Calculated properties

## Pt2Hf2Sc (space group P4/mbm, No. 127), V_{Pt}^0, 30-atom host supercell, chemical potentials taken from the elemental phases
PBEsol results
energy of formation: 3.4 eV

## In2Sn3S7 (space group P21/m), neutral S vacancy (site 2 of 7), 48-atom cell, from the pure elements
PBEsol results
energy of formation: 1.5 eV

## KCdBiCl6 (space group P312), neutral Cl vacancy, 27-atom cell, from the pure elements
r²SCAN results
energy of formation: 3.0 eV

## Zn3Zr2 (space group P4/mbm, No. 127), V_{Zn}^0 (9-fold site), 30-site supercell, μ_Zr at the Zr-rich limit
r2SCAN+SOC results
remark: doubtful: it includes the strain energy of another functional's geometry
energy of formation: 1.3 eV

## GaBSb2 (space group R3m, No. 160), V_{Sb}^0 (next to 1 B and 3 Ga), 28-atom host supercell, chemical potentials taken from the elemental phases
PBEsol results
energy of formation: 1.0 eV

## In3NP2 (space group P3m1, No. 156), V_{N}^0, +0.8% biaxial strain in the (0001) plane (cubic {111}), 24-atom supercell, referenced to the pure elements
LDA results
remark: doubtful: it includes the strain energy of another functional's geometry
energy of formation: 0.9 eV

## Zn3Cd2MgO6 (space group Pm, No. 6), Zn_{Cd}^0 (site 1 of 2), 24-atom host supercell, chemical potentials taken from the elemental phases
r²SCAN results
energy of formation: -1.0 eV

## ordered PbS0.75Se0.25 (space group R-3m, No. 166), Se_{S}^0 (site 2 of 2), 32-atom host supercell, chemical potentials taken from the elemental phases
r²SCAN results
energy of formation: 0.1 eV